DFT results

| compound | system | functional | remark | shortest Ru–H distance between the molecule and an inhibitor (Ru in the molecule, H in the inhibitor) [Å] | z(Ru, precursor) − z(top heavy atom, undisturbed layer) [Å] | net charge of the adsorbed molecule by Bader charge analysis [e] |
|---|---|---|---|---|---|---|
| a-Si₃N₄ with 4.3 NH₂/nm² and 4.3 NH/nm² | bis(ethylcyclopentadienyl)ruthenium adsorbed on a full inhibitor layer of acetic acid (bound by AcOH + NH2* → C2H3O2* + NH3; 4.3 per nm²), less one molecule per cell,, slab cell with a surface area of 1.16 nm² | r2SCAN+rVV10 | one patch of a glass that a learned potential made; the slab has a lower form | 2.85 | 1.0 | 0.04 |
| pristine TiN(100) | bis(ethylcyclopentadienyl)ruthenium adsorbed on a full inhibitor layer of acetic acid (bound by AcOH → C2H3O2* + ½ H2; 5.6 per nm²), slab cell with a surface area of 1.78 nm² | r2SCAN+rVV10 | - | 3.04 | 2.8 | 0.03 |